BAs in F-43m, no. 216, B-site Cd in the core of the 30° B-core Shockley partial, Burgers vector 1/6⟨112⟩, line along ⟨110⟩, glide plane (111), core structure: glide set, with its core atoms paired along the line, one defect per 13.5 Å of line; r²SCAN; d_min(Cd–X) in bulk, X = any neighboring atom, charge state -1 2.39 Å; Löwdin charge of Cd in the bulk, charge state -1 1.34 e